DFT results

With r²SCAN+rVV10, we obtain for AgC2N2H4S (space group P-1) a bulk modulus K of 24 GPa. Calculations on KSeH (space group R3m, no. 160) with r²SCAN+rVV10 yield a bulk modulus K of 16 GPa. With r2SCAN meta-GGA, we obtain for MgGaAs (space group C2) a bulk modulus K of 54 GPa. Calculations on Mn5GeSi2 (space group Amm2, no. 38) with r2SCAN meta-GGA yield a bulk modulus K of 141 GPa.